According to r2SCAN meta-GGA, an O atom (bonded to 1 In, 1 Ga and 2 Zn; 3.10 Å from the defect) at an O vacancy holding one H (charge -1; as H on metal; the missing O was bonded to 2 In, 1 Ga and 1 Zn; nearest metals Zn at 1.7 Å, Ga at 1.7 Å, In at 2.0 Å, In at 2.3 Å and Zn at 3.2 Å) in amorphous InGaZnO4 (cooled at 3 K/ps) (remark: not checked against measurements; a learned potential made the glass; it may ionize in a larger cell; metals trap two of the electrons, and in HSE06 such forms are almost never as stable as charge +1; without the cell's charged background, about 0.2 eV higher per unit of positive charge; with the core hole its sign may differ) has an initial-state ΔBE(O 1s) vs. the O mean in the defect-free film of -0.19 eV and an initial-state ΔBE(O 1s) vs. the same atom without the defect of -0.06 eV. At the r2SCAN meta-GGA level, an O atom (bonded to 2 In and 2 Ga; 2.49 Å from the defect) at interstitial H (charge -1; as a hydroxyl; nearest metals Ga at 2.3 Å, Ga at 2.5 Å, In at 2.7 Å, Ga at 2.9 Å and In at 3.1 Å) in amorphous In-Ga oxide (In:Ga = 1:2) (remark: not checked against measurements; a learned potential made the glass; metals trap two of the electrons, and in HSE06 such forms are almost never as stable as charge +1; without the cell's charged background, about 0.2 eV higher per unit of positive charge; with the core hole its sign may differ) shows an initial-state ΔBE(O 1s) vs. the O mean in the defect-free film of -0.09 eV and an initial-state ΔBE(O 1s) vs. the same atom without the defect of -0.22 eV. At the r2SCAN meta-GGA level, an O atom (bonded to 1 In and 3 Zn; 3.53 Å from the defect) at an O vacancy holding two H (charge +2; as one H on metal and a hydroxyl; the missing O was bonded to 2 In and 2 Zn; nearest metals Zn at 1.8 Å, Zn at 2.3 Å, In at 2.5 Å, In at 2.6 Å and Zn at 2.8 Å) in a-InZnO (In:Zn = 1:3) (remark: not checked against measurements; a learned potential made the glass; without the cell's charged background, about 0.2 eV higher per unit of positive charge; with the core hole its sign may differ) shows an initial-state ΔBE(O 1s) vs. the O mean in the defect-free film of -0.20 eV and an initial-state ΔBE(O 1s) vs. the same atom without the defect of -0.06 eV. At the r2SCAN meta-GGA level, an O atom (bonded to 2 In and 1 Ga; 3.60 Å from the defect) at an O vacancy holding one H (charge -1; as H on metal; the missing O was bonded to 2 In and 1 Ga; nearest metals Ga at 1.5 Å, In at 1.7 Å, In at 2.3 Å, Ga at 3.8 Å and In at 3.9 Å) in amorphous indium gallium zinc oxide with an atomic ratio of In:Ga:Zn = 2:1:1 (remark: not checked against measurements; a learned potential made the glass; metals trap two of the electrons, and in HSE06 such forms are almost never as stable as charge +1; without the cell's charged background, about 0.2 eV higher per unit of positive charge; with the core hole its sign may differ) shows an initial-state ΔBE(O 1s) vs. the O mean in the defect-free film of 0.11 eV and an initial-state ΔBE(O 1s) vs. the same atom without the defect of 0.02 eV. According to r2SCAN meta-GGA, an O atom (bonded to 3 In; to 4 In without the defect; 3.20 Å from the defect) at an O vacancy holding one H (charge +1; as H on metal; the missing O was bonded to 3 In and 1 Ga; nearest metals In at 1.9 Å, In at 2.5 Å, In at 2.6 Å, Ga at 2.7 Å and Zn at 3.0 Å) in amorphous indium gallium zinc oxide with an atomic ratio of In:Ga:Zn = 1:2:1 (remark: not checked against measurements; a learned potential made the glass; includes a lasting rearrangement of the glass; without the cell's charged background, about 0.2 eV higher per unit of positive charge; with the core hole its sign may differ) has an initial-state ΔBE(O 1s) vs. the O mean in the defect-free film of -0.03 eV and an initial-state ΔBE(O 1s) vs. the same atom without the defect of 0.07 eV. At the r2SCAN meta-GGA level, an O atom (bonded to 3 In; to 4 In without the defect; 3.66 Å from the defect) at interstitial H (charge +1; as a hydroxyl; nearest metals In at 2.5 Å, In at 2.6 Å, In at 2.7 Å, In at 2.7 Å and In at 2.7 Å) in glassy In2O3 (remark: not checked against measurements; a learned potential made the glass; without the cell's charged background, about 0.2 eV higher per unit of positive charge; with the core hole its sign may differ) shows an initial-state ΔBE(O 1s) vs. the O mean in the defect-free film of -0.52 eV and an initial-state ΔBE(O 1s) vs. the same atom without the defect of -0.38 eV. According to r2SCAN meta-GGA, an O atom (neighbours Zn at 1.99 Å (which has 4 O), Zn at 2.03 Å (4 O), Zn at 2.05 Å (4 O), In at 2.11 Å (5 O)) in amorphous In-Ga-Zn oxide (In:Ga:Zn = 1:3:2) (defect-free, quenched sample 5) (remark: not checked against measurements; a learned potential made the glass) has an initial-state ΔBE(O 1s) vs. the O mean in the defect-free film of -0.09 eV. According to r2SCAN meta-GGA, an O atom (of a hydroxyl; neighbours Zn at 2.02 Å (which has 4 O), In at 2.20 Å (6 O), In at 2.26 Å (6 O); H at 1.002 Å; 1.0 Å from the defect) at interstitial H (charge -1; as a hydroxyl; nearest metals Zn at 2.4 Å, Zn at 2.7 Å, In at 2.7 Å, In at 2.7 Å and In at 2.8 Å) in amorphous indium gallium zinc oxide with an atomic ratio of In:Ga:Zn = 1:3:6 (remark: not checked against measurements; a learned potential made the glass; metals trap two of the electrons, and in HSE06 such forms are almost never as stable as charge +1; includes a lasting rearrangement of the glass; without the cell's charged background, about 0.2 eV higher per unit of positive charge; with the core hole its sign may differ) has an initial-state ΔBE(O 1s) vs. the O mean in the defect-free film of 0.23 eV and an initial-state ΔBE(O 1s) vs. the same atom without the defect of 0.57 eV. At the r2SCAN meta-GGA level, an O atom (bonded to 4 Zn; 2.77 Å from the defect) at interstitial H (charge -1; as H on metal; nearest metals Zn at 1.7 Å, In at 2.0 Å, In at 2.8 Å, In at 3.0 Å and Zn at 3.1 Å) in amorphous indium gallium zinc oxide with an atomic ratio of In:Ga:Zn = 5:1:6 (remark: not checked against measurements; a learned potential made the glass; usually not the lowest form at this charge; without the cell's charged background, about 0.2 eV higher per unit of positive charge; with the core hole its sign may differ) shows an initial-state ΔBE(O 1s) vs. the O mean in the defect-free film of -0.03 eV and an initial-state ΔBE(O 1s) vs. the same atom without the defect of -0.03 eV. According to r2SCAN meta-GGA, an O atom (bonded to 4 In; 3.72 Å from the defect) at interstitial H (charge -1; as H on metal; nearest metals In at 1.8 Å, In at 2.5 Å, In at 2.9 Å, Zn at 3.3 Å and Zn at 3.5 Å) in amorphous indium gallium zinc oxide with an atomic ratio of In:Ga:Zn = 4:1:1 (remark: not checked against measurements; a learned potential made the glass; usually not the lowest form at this charge; includes a lasting rearrangement of the glass; without the cell's charged background, about 0.2 eV higher per unit of positive charge; with the core hole its sign may differ) has an initial-state ΔBE(O 1s) vs. the O mean in the defect-free film of -0.06 eV and an initial-state ΔBE(O 1s) vs. the same atom without the defect of 0.25 eV. At the r2SCAN meta-GGA level, an O atom (bonded to 2 In and 1 Ga; to 3 In and 1 Ga without the defect; 2.21 Å from the defect) at an O vacancy (charge +2; the missing O was bonded to 3 In and 1 Ga; nearest metals Ga at 2.1 Å, In at 2.4 Å, In at 2.6 Å, Ga at 3.2 Å and In at 3.3 Å) in a-InGaO (In:Ga = 2:1) (remark: not checked against measurements; a learned potential made the glass; without the cell's charged background, about 0.2 eV higher per unit of positive charge; with the core hole its sign may differ) shows an initial-state ΔBE(O 1s) vs. the O mean in the defect-free film of 0.28 eV and an initial-state ΔBE(O 1s) vs. the same atom without the defect of 0.38 eV. According to r2SCAN meta-GGA, an O atom (bonded to 3 In and 1 Ga; to 2 In and 1 Ga without the defect; 3.73 Å from the defect) at interstitial H (charge -1; as H on metal; nearest metals Zn at 1.6 Å, Ga at 1.8 Å, In at 3.0 Å, Zn at 3.5 Å and In at 3.5 Å) in amorphous In-Ga-Zn oxide (In:Ga:Zn = 2:1:2) (remark: not checked against measurements; a learned potential made the glass; usually not the lowest form at this charge; includes a lasting rearrangement of the glass; without the cell's charged background, about 0.2 eV higher per unit of positive charge; with the core hole its sign may differ) has an initial-state ΔBE(O 1s) vs. the O mean in the defect-free film of -0.30 eV and an initial-state ΔBE(O 1s) vs. the same atom without the defect of 0.16 eV. According to r2SCAN meta-GGA, an O atom (bonded to 3 In; to 3 In and 1 Zn without the defect; 2.69 Å from the defect) at interstitial H (charge -1; as H on metal; nearest metals Zn at 1.6 Å, In at 1.9 Å, In at 2.4 Å, In at 3.1 Å and In at 3.2 Å) in amorphous indium gallium zinc oxide with an atomic ratio of In:Ga:Zn = 4:2:3 (remark: not checked against measurements; a learned potential made the glass; usually not the lowest form at this charge; includes a lasting rearrangement of the glass; without the cell's charged background, about 0.2 eV higher per unit of positive charge; with the core hole its sign may differ) has an initial-state ΔBE(O 1s) vs. the O mean in the defect-free film of -0.73 eV and an initial-state ΔBE(O 1s) vs. the same atom without the defect of -0.35 eV. At the r2SCAN meta-GGA level, an O atom (bonded to 4 Zn; 2.84 Å from the defect) at interstitial H (charge +1; as a hydroxyl; nearest metals Zn at 2.3 Å, Zn at 2.4 Å, Zn at 2.5 Å, Zn at 2.7 Å and Zn at 3.0 Å) in a-GaZnO (Ga:Zn = 1:5) (remark: not checked against measurements; a learned potential made the glass; without the cell's charged background, about 0.2 eV higher per unit of positive charge; with the core hole its sign may differ) shows an initial-state ΔBE(O 1s) vs. the O mean in the defect-free film of 0.39 eV and an initial-state ΔBE(O 1s) vs. the same atom without the defect of 0.04 eV. At the r2SCAN meta-GGA level, an O atom (of a hydroxyl; neighbours Zn at 2.01 Å (which has 4 O), Zn at 2.12 Å (4 O), In at 2.34 Å (5 O); H at 0.972 Å; 0.97 Å from the defect) at interstitial H (charge -1; as a hydroxyl; nearest metals Zn at 2.4 Å, Zn at 2.6 Å, In at 2.7 Å, In at 2.7 Å and Zn at 2.8 Å) in amorphous indium gallium zinc oxide with an atomic ratio of In:Ga:Zn = 2:1:3 (remark: not checked against measurements; a learned potential made the glass; it may ionize in a larger cell; metals trap two of the electrons, and in HSE06 such forms are almost never as stable as charge +1; includes a lasting rearrangement of the glass; without the cell's charged background, about 0.2 eV higher per unit of positive charge; with the core hole its sign may differ) shows an initial-state ΔBE(O 1s) vs. the O mean in the defect-free film of 0.84 eV and an initial-state ΔBE(O 1s) vs. the same atom without the defect of 0.94 eV. According to r2SCAN meta-GGA, an O atom (bonded to 3 In and 1 Zn; 3.89 Å from the defect) at interstitial H (charge -1; as a hydroxyl; nearest metals Zn at 2.3 Å, Zn at 2.4 Å, In at 2.5 Å, Zn at 2.8 Å and Zn at 3.1 Å) in amorphous In-Ga-Zn oxide (In:Ga:Zn = 1:1:2) (remark: not checked against measurements; a learned potential made the glass; metals trap two of the electrons, and in HSE06 such forms are almost never as stable as charge +1; without the cell's charged background, about 0.2 eV higher per unit of positive charge; with the core hole its sign may differ) has an initial-state ΔBE(O 1s) vs. the O mean in the defect-free film of 0.59 eV and an initial-state ΔBE(O 1s) vs. the same atom without the defect of 0.00 eV. At the r2SCAN meta-GGA level, an O atom (bonded to 2 In, 1 Ga and 1 Zn; 3.76 Å from the defect) at an O vacancy holding one H (charge +1; as H on metal; the missing O was bonded to 2 In, 1 Ga and 1 Zn; nearest metals Ga at 1.9 Å, In at 2.4 Å, In at 2.5 Å, Zn at 2.6 Å and In at 3.4 Å) in amorphous indium gallium zinc oxide with an atomic ratio of In:Ga:Zn = 3:1:1 (remark: not checked against measurements; a learned potential made the glass; without the cell's charged background, about 0.2 eV higher per unit of positive charge; with the core hole its sign may differ) shows an initial-state ΔBE(O 1s) vs. the O mean in the defect-free film of 0.24 eV and an initial-state ΔBE(O 1s) vs. the same atom without the defect of 0.02 eV.